Calculated properties

crystal & symmetry & case & theory & remark & surface energy [J/m²] \\
\hline
(010) AgLaSSrTe2 surface & Cmcm & 7.2 Å film & DFT (r2SCAN) & - & 0.48 \\
(100) Au5SrZn surface & I-4m2 & 3.6 Å film & DFT (r2SCAN) & - & 0.97 \\
AlSb & P42/mnm & (101) surface, 11.3 Å film & HISS+SOC & doubtful: it includes the strain energy of another functional's geometry & 0.62 \\
(110) Au4MnY surface & P4/mmm & 5.0 Å film & DFT (PBEsol) & - & 1.01 \\
RuNi & P3m1 & (11-20) surface, 6.6 Å film & DFT (r2SCAN) & doubtful: it includes the strain energy of another functional's geometry & 2.87 \\
KBH4 & P42/nmc & (001) surface, 6.5 Å film & PBEsol+D3(BJ) & doubtful: it includes the strain energy of another functional's geometry & 0.27 \\
(001) GeMnSc surface & P4/nmm & 13.4 Å film & optB86b-vdW & doubtful: it includes the strain energy of another functional's geometry & 1.15 \\
(10-10) PdPtSb2 surface & P-3m1 & 7.1 Å film & rev-vdW-DF2 & doubtful: it includes the strain energy of another functional's geometry & 0.85 \\
(100) Ag3GaMgZn surface & P2_1/m & 22.2 Å film & hybrid DFT (HSE06) & doubtful: it includes the strain energy of another functional's geometry & 0.94 \\
ZrAuGa & F-43m & (110) surface, 13.2 Å film & r2SCAN+SOC & doubtful: it includes the strain energy of another functional's geometry & 1.92 \\
(010) InMgNi surface & Pnma & 4.3 Å film & DFT (PBEsol) & - & 0.99 \\
InGeI3 & Cmcm & (110) surface, 4.1 Å film & DFT-LDA & doubtful: it includes the strain energy of another functional's geometry & 0.31 \\
(110) CoFe4Si surface & P4/mmm & 7.9 Å film & hybrid DFT (HSE06) & doubtful: it includes the strain energy of another functional's geometry & 1.85 \\
(100) B2CoFeLa surface & I-4m2 & 5.4 Å film & r2SCAN+rVV10 & - & 2.73 \\
(010) BaCF surface & C2/m & 8.7 Å film & r2SCAN+rVV10 & - & 0.66 \\
(110) N2OTaY surface & Pmc2_1 & 9.4 Å film & optB86b-vdW & doubtful: it includes the strain energy of another functional's geometry & 1.65 \\
(100) CuIrS2 surface & C2/m & 11.7 Å film & hybrid DFT (HSE06) & - & 0.81 \\
(110) Cu8Rh surface & I4/mmm & 16.1 Å film & DFT (r2SCAN) & - & 1.76 \\
(001) BaInPd surface & P2_13 & 10.7 Å film & r2SCAN+SOC & - & 0.68 \\
(010) AgCs2CuO4 surface & Amm2 & 13.0 Å film & DFT-LDA & doubtful: it includes the strain energy of another functional's geometry & 0.26 \\
(110) CrMo surface & Pm-3m & 10.5 Å film & DFT (PBEsol) & - & 3.23 \\
(001) GeNbPt surface & Pnma & 7.5 Å film & hybrid DFT (HSE06) & doubtful: it includes the strain energy of another functional's geometry & 2.01 \\
(10-10) GaLaNi2 surface & P6_3/mmc & 10.8 Å film & hybrid DFT (HSE06) & doubtful: it includes the strain energy of another functional's geometry & 1.56 \\
(10-11) O6Os2Sr surface & P-31m & 10.2 Å film & r2SCAN+D3(BJ) & - & 0.90 \\
(001) Al5Se8 surface & F-43m & 15.6 Å film & TM & doubtful: it includes the strain energy of another functional's geometry & 0.23 \\
RbTlI2 & R-3m & (10-10) surface, 7.2 Å film & N12-SX & doubtful: it includes the strain energy of another functional's geometry & 0.17 \\
CuGe & P63/mmc & (11-20) surface, 11.3 Å film & PET-OMAD-S (machine-learned potential) & - & 1.16 \\
(100) Mo3NbW surface & I4mm & 6.3 Å film & DFT (PBEsol) & doubtful: the cells may differ in a second way, such as a distortion that only some of them made, so their differences needn't come from the stated change & 3.66 \\
(110) CuGaZr surface & F-43m & 6.3 Å film & PET-OMAD-S (machine-learned potential) & - & 1.89 \\
(010) GeO4Si surface & Pc & 7.1 Å film & DFT (r2SCAN) & - & 1.67 \\
CaHOAt & C2/m & (010) surface, 10.4 Å film & LAK & doubtful: it includes the strain energy of another functional's geometry & 0.36 \\
(11-20) Cd2KNaSb2 surface & P-3m1 & 9.6 Å film & hybrid DFT (HSE06) & - & 0.29 \\